Computed values

1. C36 Fe2Hf: r2SCAN meta-GGA average volume per atom 14.5 Å3/atom
2. YCaKCl6 (P-31c, #163): r²SCAN+rVV10 effective hole mass parallel to the ab plane 16 mₑ, m*h,∥c 2.2 mₑ
3. NpCu2Li2Se4 (C2/m, #12): r2SCAN meta-GGA ΔE to next VB (same spin) 0.08 eV
4. ordered Na0.6Li0.4I0.6Br0.4 (I4/mmm, #139): r²SCAN shifted to the HSE06 gap+SOC photon energy at which the direct absorption coefficient reaches 1 μm⁻¹ 4.47 eV, calculated onset–gap separation (E_onset − E_gap) 0.06 eV, photon energy at which the direct absorption coefficient reaches 10 μm⁻¹ 5.65 eV, 589 nm absorption coefficient due to k-conserving transitions 0.00 per μm, ideal solar conversion efficiency of a 0.5 micron thick PV cell without phonon-assisted absorption 0.0 %
5. Ga2RuY6 (P-62m, #189): r2SCAN meta-GGA plasma frequency 2.02 eV, root-mean-square Fermi velocity 2.00 ×10⁵ m/s, resistivity–mean free path product (ρλ) 26.8 ×10⁻¹⁶ Ω m², lowest free-carrier plasma energy 1.99 eV, ωp,max 2.09 eV, ρ × λ (best axis) 26.7 ×10⁻¹⁶ Ω m²
6. Zn2Cu3Ni (C2/m, #12): r2SCAN meta-GGA average volume per atom 11.8 Å3/atom
7. ordered CaAu2In0.5Ga1.5 (P-4m2, #115): r2SCAN meta-GGA position of the reflectivity dip 700 nm, reflectance R(λ_dip) 61 %
8. C14H14N4O4Zn (Cc): r²SCAN+rVV10 per-atom electron population of the occupied N(2p) states 3.7, N 2p-band center vs. VBM (occupied states) -5.23 eV, per-atom electron population of the occupied H(1s) states 0.7, H 1s-band center vs. VBM (occupied states) -6.12 eV
9. VTa2B4 (Immm, #71): r2SCAN meta-GGA μ_V 0.07 μ_B
10. Pt2Cs3O4 (Cmcm, #63): r2SCAN meta-GGA maximum local spin magnetic moment μ_spin within a sphere 0.20 μ_B, min E(other magnetic orders) − min E(altermagnetic orders) -0.5 meV per magnetic atom
11. IrZr10Sb5 (I422, #97), 193Ir Mössbauer spectrum: r2SCAN meta-GGA Ir Mössbauer shift δ (w.r.t. Ir metal) 1.39 mm/s
12. SrPdAu4 (F-43m): r2SCAN meta-GGA position of the reflectivity dip 460 nm, reflectance R(λ_dip) 48 %
13. CuLaF6 (R-3, #148): r2SCAN meta-GGA elastic stiffness constant C11 38.3 GPa, elastic stiffness constant C12 2.9 GPa, elastic stiffness constant C13 17.2 GPa, elastic stiffness constant C33 59.6 GPa, elastic stiffness constant C44 31.6 GPa, elastic stiffness constant C14 -11.6 GPa
14. Cm3AsS2 (Immm, #71): r2SCAN meta-GGA formation energy per atom including spin-orbit coupling -1.962 eV per atom, Fermi-level density of states g(EF) in the presence of SOC 0.45 per eV per atom
15. C11H12Cl2N2OS2 (P-1, #2): r²SCAN+rVV10 electric field gradient Vzz at O -15.1 ×10²¹ V/m², EFG asymmetry (O) 0.24, O NQCC (absolute value) 9.32 MHz, highest NQR transition frequency for O 2.76 MHz
16. Tc2Ra3O9 (R-3m, #166): r2SCAN meta-GGA average technetium spin moment with its induced spin polarisation included 1 μ_B
17. ZnNaAs (P4/nmm, #129): r2SCAN meta-GGA VB1–VB2 splitting 0.00 eV
18. Ga3Nb4Y2C3 (C2/c, #15): r2SCAN meta-GGA electric field gradient Vzz at Y 4.31 ×10²¹ V/m², EFG asymmetry (Y) 0.48
19. cubic aluminium arsenide: r2SCAN meta-GGA Pugh's ratio B/G 1.68, P-wave velocity VP 6.06 km/s, transverse sound velocity 3.49 km/s, average sound velocity 3.88 km/s, Debye characteristic temperature 406 K, minimum lattice thermal conductivity 0.90 W m⁻¹ K⁻¹ [expt.: longitudinal speed of sound = 5.7 km/s (approximate, derived from GaAs/AlAs superlattice line frequencies with elastic model, along growth axis, Raman folded acoustic phonons), Debye temperature = 417 K (cubic, 300 K)]
20. Pd2Ni3V (Cmmm, #65): r2SCAN meta-GGA ΔEf -0.11 eV per atom
21. InPdGe (F-43m, #216): r2SCAN meta-GGA C_abs/V of a small sphere in water (400–700 nm) 11 μm²/μm³, C_abs/V of a small sphere in water (700–1350 nm) 6.8 μm²/μm³
22. GaBa3S4Br (Pnma, #62): r²SCAN+rVV10 electron effective mass 0.66 mₑ
23. Sc3HoLi4Se8 (R-3m, #166): r²SCAN shifted to the HSE06 gap refractive index perpendicular to the c axis at 589 nm 2.92, c-axis refractive index at 589 nm 2.66
24. BiSb3S6 (P21/m): r²SCAN+rVV10 mean Bader charge on bismuth atoms 1.42 e, mean Bader charge on antimony atoms 1.26 e, mean Bader charge on sulfur atoms -0.87 e